GaAs, doped with 10^18.1 cm⁻³ Be, grown at 600 °C with anion share 0.5 by our DFT code (r2SCAN) => common logarithm of the number of holes per cubic centimeter 18.08, chemical potential excess over saturation -0.859 eV
OV⁰ with C at a back site in 3C-SiC strained by (−1%, +1%, +0.5%) by our DFT code (r2SCAN) => zero-phonon energy E_ZPL 1.285 eV, projection of the Stark dipole onto the z axis -0.972 D
GaSb, doped with 10^19.4 cm⁻³ Zn, grown at 500 °C with anion share 0.65 by VASP (PBEsol with hybrid band edges) (remark: in holes, at the solubility limit) => log10 doping limit (cm⁻³) 20.17
GaAs grown at 900 °C (anion share 0.3) with Zn at a doping level of 10^17.2 cm⁻³ by VASP (PBEsol with hybrid band edges) => common logarithm of the number of holes per cubic centimeter 17.17, log₁₀ of the solubility C_sol in cm⁻³ 19.82, chemical potential excess over saturation -1.20 eV
fluorite-type rhodium dihydride(110) by r2SCAN+rVV10 => workfunction 4.72 eV
Ti2AlNaO6 in P-3, no. 147 by r2SCAN meta-GGA => net magnetization 0.00 Bohr magnetons per atom
Fe2Gd2I in P-6m2, no. 187 by r2SCAN meta-GGA => calculated density 7.31 g/cc, energy relative to competing phases 20 meV atom⁻¹, E_coh 4.17 eV per atom, D(EF) 0.72 per eV per atom
Na3LiC2O6 in C2/m, no. 12 by r2SCAN, of the electrons alone, at long wavelengths => refraction index 1.533, birefringence 0.150
HfO2: monoclinic HfO2 with 1 F and 2 H added, in charge state +1, structure b81dc5 by our DFT code (PBEsol) => energy difference ΔE with respect to the starting configuration -0.66 eV
Cd2Zr in I4/mmm, no. 139 by r2SCAN meta-GGA (remark: the magnetic order is undecided) => net magnetization 0.00 Bohr magnetons per atom
PtNiGe(111) in P4/nmm, no. 129, non-spin-polarized by r2SCAN meta-GGA => surface energy γ 1.20 J m⁻²
Na4SnS4 in P-421c by r2SCAN meta-GGA => E_form -1.15 eV per atom
PbAu2U in P4/mmm, no. 123 by r2SCAN meta-GGA => calculated density 14.77 g/cc, energy relative to competing phases 122 meV atom⁻¹, E_coh 4.02 eV per atom, D(EF) 0.55 per eV per atom
SnS, doped with 10^18.68 cm⁻³ Na, grown at 340 °C with anion share 1 by HSE (33% exact exchange) defect energies in mass action (remark: in holes, at the solubility limit) => log10 doping limit (cm⁻³) 19.20
AuPbGe in P63mc by r2SCAN+rVV10 => atomic volume 23.4 Å^3/atom
NiAs-type scandium monotelluride(10-12) by DFT (PBE) => surface energy γ 0.64 J m⁻²